| compound | symmetry | system | theory | remark | result |
|---|---|---|---|---|---|
| CrAl7 | Fm-3m | neutral nitrogen interstitial defect (N_i), cell size N_atoms = 32 | GGA-PBEsol | doubtful | net spin magnetic moment per cell 10.93 μ_B |
| LaPt4CuGa2 | R-3m | (11-20) face, 4.2 Å thin film | BEEF-vdW | - | vacuum work function 4.71 eV |
| ZrPtIn | F-43m | neutral missing platinum atom (v_Pt), cell size N_atoms = 24 | PBEsol+SOC | - | density of states N(E) averaged over approximately EF ± 0.4 eV 1.045 states/eV per atom |
| La2NiTiO6 | R-3 | (11-20) face, 8.3 Å thin film | r²SCAN | not the ground state | highest spin moment of any atom 1.649 μ_B |
| La4AlIn3O4 | I4mm | - | r²SCAN | - | crystallographic density Dx 5.827 g/cm³; average nearest-neighbor distance ⟨dNN⟩ 2.603 Å; a 5.753 Å; c lattice constant 17.07 Å; average bond length from In to its 4 closest atoms 3.125 Å; average bond length from Al to its 4 closest atoms 3.055 Å |
| YRh3B2 | P6/mmm | Cl substituting for B, 1 in 12 | HSE06 | doubtful: the cell isn't fully relaxed | density of states N(E) averaged over approximately EF ± 0.4 eV 0.260 states/eV per atom |
| Ir3Sn4 | R-3m | - | optPBE-vdW | - | density of states N(E) averaged over approximately EF ± 0.2 eV 0.422 states/eV per atom |
| SrPd2ZnAl | I-4m2 | - | PET-OMat-S (machine-learned potential) | - | atomic volume 20.5 Å3/atom |
| Au2Al | Cmc21 | (010) face, 13.3 Å thin film | HSE06 | - | density of states N(E) averaged over approximately EF ± 0.2 eV 0.229 states/eV per atom |
| DySI | Pmmn | two-dimensional structure, 2-layer | PET-OMat-S+D3(BJ) (machine-learned potential) | not the ground state | energy of cleavage 0.22 J m-2 |
| Pt2CuAl | P4/mmm | neutral aluminum-on-platinum antisite defect (Al_Pt), 32-site supercell, all Δμ = 0 relative to the elemental phases | optB88-vdW | doubtful: it includes the strain energy of another functional's geometry | formation energy 0.73 eV |
| CrPd2Au6 | C2/m | (010) face, 7.9 Å thin film | r²SCAN+rVV10 | not the ground state | magnetization M 0.50 μB/atom |
| GdScGe | I4/mmm | (100) face, 4.2 Å thin film | HSE06 | - | highest spin moment of any atom 7.309 μ_B |
| MgSc2SnO6 | - | (10-10) film, about 9 Å thick (on the ordered crystal's own axes), with Ga for the outermost Sc | HISS | - | IP 7.43 eV |
| CuAuSn | F-43m | neutral tin-on-gold antisite defect (Sn_Au), 24-site supercell, all Δμ = 0 relative to the elemental phases | PET-OMat-S (machine-learned potential) | - | formation energy 0.09 eV |
| Pt4Au5 | I4/mmm | - | SG4 | doubtful: it includes the strain energy of another functional's geometry | enthalpy of formation 0.06 eV/atom |